First-principles data

formula  symmetry  system  method  remark  result  measured
monoclinic Bi2Te2Se  P2/m  iodine incorporated on the tellurium sublattice (I_{Te}) (site 2 of 3), 12.5% I doping  PBE+D3(BJ)  -  unit-cell edge length a 7.579 Å; b lattice parameter 4.332 Å; lattice parameter c 10.12 Å; average distance from the dopant site to its 6 nearest neighbors 3.331 Å; change in average atomic volume 1.486 %  -
trigonal HfZr2S6 (hafnium zirconium sulfide)  P-3m1  (11-20) surface, 4.7 Å thin film  HSE06  -  calculated Eg^dir 1.417 eV  -
trigonal SnGe2Si9  P31m  -  MACE-MPA-0 (machine-learned potential)  -  V/N 22.0 Å³ per atom  -
orthorhombic CoWP (cobalt tungsten phosphide)  Pnma  (010) surface, 3.8 Å thin film  PBE  -  electronic density of states near the Fermi level (within about 0.2 eV) 1.035 states/eV per atom  -
PdSeS  Pca21  (100) surface, 8.8 Å film  WC  -  E_vac − E_CBM 4.58 eV  -
Ta  -  (001)-cut slab, film thickness ~10 Å  PBE  -  electronic density of states near the Fermi level (within about 0.2 eV) 0.858 states/eV per atom  -
triclinic SiGeS2Se2  P1  -  PET-OMAD-S+D3(BJ) (machine-learned potential)  -  shear modulus (VRH average) 17.82 GPa; E_VRH 43.60 GPa; maximum zone-centre phonon frequency ω_max of the modelled cell 523.6 cm^-1; alloy formation enthalpy from the Pc parent compounds GeSSe and SiSSe -2.793 meV per atom; Voigt-Reuss-Hill Poisson ratio ν_VRH 0.223; polycrystalline longitudinal sound velocity 3.539 km/s  -
monoclinic Sc2YAlSi4O14  C2  -  PBE  doubtful  mh* (harmonic average over directions) 2.913 m_e  -
rhombohedral ordered GaP0.5Sb0.5  R3m  neutral gallium monovacancy (V_{Ga}) (next to 3 P and 1 Sb), vs. pure elements, 32 atoms/cell  MACE-MPA-0 (machine-learned potential)  -  defect formation energy 1.75 eV  -
rhombohedral ScAlO3 (scandium aluminum oxide)  R3c  (11-20) surface, 5.0 Å thin film  LDA  -  calculated Eg^dir 4.018 eV  -
monoclinic ordered TiSi0.5Ge1.5  P2/c  -  PET-MAD-S 1.6 (machine-learned potential)  -  V/N 15.4 Å³ per atom  -
tetragonal Nb-Rh compound NbRh  P4/mmm  -  PET-OMat-S (machine-learned potential)  -  formation enthalpy -0.39 eV per atom  -
rhombohedral CuGaPCl  R3m  (11-20) surface, 5.8 Å thin film  revPBE+D3(BJ)  -  ionization potential 5.22 eV  -
IrPtSi2  Pmc21  (010) surface, 6.0 Å film  PBEsol  -  electronic density of states near the Fermi level (within about 0.2 eV) 0.433 states/eV per atom  -
gamma-GaSe  R3m  sheet, 4 layers  LDA  doubtful  E_vac − E_CBM 4.11 eV  GaSe (phase not stated): electron affinity = 3.35 eV
wurtzite AlSb  P63mc  (10-10) surface, 15.0 Å thin film  PBEsol  -  E_vac − E_CBM 3.92 eV  AlSb (zincblende, F-43m): electron affinity = 3.65 eV